With r2SCAN+rVV10, we obtain for Tl2TeS3 in Pnma an electron density-of-states effective mass of 1.5 mₑ, an effective DOS N_c (T = 300 K) of 4.8e+19 per cm³, an energy distance from the lowest conduction band to the next of 0.06 eV, an effective mass of a hole (m*_h) of 0.73 mₑ, a density of states effective mass of holes of 0.90 mₑ and a valence band effective density of states N_v at 300 K of 2.2e+19 per cm³.

Calculations on Ag2ZnPdF6 in P21/c with r2SCAN yield an electron density-of-states effective mass of 13 mₑ, an effective DOS N_c (T = 300 K) of 1.1e+21 per cm³, an energy distance from the lowest conduction band to the next of 0.00 eV, an effective mass of a hole (m*_h) of 7.4 mₑ, a density of states effective mass of holes of 12 mₑ and a valence band effective density of states N_v at 300 K of 1.1e+21 per cm³.

With r2SCAN+U, we obtain for Mg3Fe2O5 in P-1 an electron density-of-states effective mass of 0.39 mₑ, an effective DOS N_c (T = 300 K) of 6e+18 per cm³, an energy offset of the next same-spin conduction band of 0.26 eV, an effective mass of a hole (m*_h) of 13 mₑ, a density of states effective mass of holes of 16 mₑ and a valence band effective density of states N_v at 300 K of 1.6e+21 per cm³.

With r2SCAN+rVV10, we obtain for Bi6MnTe10 in R-3m an electron density-of-states effective mass of 0.23 mₑ, an effective DOS N_c (T = 300 K) of 2.8e+18 per cm³, an energy offset of the next same-spin conduction band of 0.06 eV, an energy of the opposite-spin conduction band minimum above the CBM of 0.01 eV, an effective mass of a hole (m*_h) of 0.54 mₑ and a density of states effective mass of holes of 0.35 mₑ.